First-principles data

According to HISS, Re on Si's site in β-Si3N4 (P63/m) (net spin 1 μB at charge -4 and 2 μB at charge -5, in a metastable form at charge -5) (remark: one charge is never the lowest (negative U); an unsure charge correction; such values missed their lab check) has a Franck-Condon photoionization energy for electron release from charge -5 of 1.18 eV and a vertical transition energy for radiative hole capture, initial charge state -5 of 5.44 eV.

At the DD-r2SCAN level, Mn_Ga in IGZO (P2/m, no. 10) (ordered-cation model, N↑ − N↓ equivalent to 4 μB at q = 0 and 5 μB at q = -1) (remark: such values missed their lab check) shows a Franck-Condon photoionization energy for electron release from charge -1 of 2.34 eV and a vertical transition energy for radiative hole capture, initial charge state -1 of 1.74 eV.

At the r²SCAN level, F on O's site next to interstitial H in monoclinic HfO2 (P21/c) (on the O site with 3 Hf neighbours at a mean 2.08 Å, net spin 1 μB at charge +1 and 0 μB at charge 0, in a metastable form at charge +1) (remark: one charge is never the lowest (negative U); the host also self-traps holes; such energies were too low in their lab check) shows a vertical photoionisation energy for hole release from charge state +1 of 3.64 eV.

At the r²SCAN level, Te on O's site in monoclinic ZrO2 (P21/c) (on the O site with 4 Zr neighbours at a mean 2.21 Å, net spin 0 μB at charge +6 and 1 μB at charge +5) (remark: it has rearranged away from the named sites; one charge is never the lowest (negative U); an unsure charge correction; the host also self-traps holes; such energies were too low in their lab check) shows a vertical photoionisation energy for hole release from charge state +6 of 2.95 eV.

At the r²SCAN level, Pd_Si in low quartz (silica) (M_tot = 0 μ_B at q = -2, M_tot = 1 μ_B at q = -3) (remark: a lower electronic state was found; an unsure charge correction; one charge would lose its carrier to a band; a lower state was found; such energies were too low in their lab check) shows a Franck-Condon photoionization energy for electron release from charge -3 of 2.45 eV and a vertical transition energy for radiative hole capture, initial charge state -3 of 4.15 eV.

According to HSE, Ni_In in bixbyite indium oxide (Ia-3, no. 206) (In sublattice position coordinated by 6 O atoms, mean separation 2.18 Å, total spin magnetization 1 μB (charge state 0), 2 μB (charge state -1)) (remark: such energies were too low in their lab check) has a Franck-Condon photoionization energy for electron release from charge -1 of 2.13 eV.

According to HSE, Fe_Ga in monoclinic gallium oxide (Ga sublattice position coordinated by 6 O atoms, mean separation 2.00 Å, total spin magnetization 5 μB (charge state 0), 4 μB (charge state -1)) (remark: this level is far from its measurements; such energies were too low in their lab check) has a Franck-Condon photoionization energy for electron release from charge -1 of 1.42 eV.

At the r²SCAN level, interstitial Ge in diamond cubic Si (Fd-3m) (net spin 1 μB at charge +1 and 0 μB at charge 0, in a metastable form at charge 0) (remark: one charge is never the lowest (negative U); such energies were too low in their lab check) shows a Franck-Condon photoionization energy for electron release from charge 0 of 0.62 eV and a vertical transition energy for radiative hole capture, initial charge state 0 of 0.15 eV.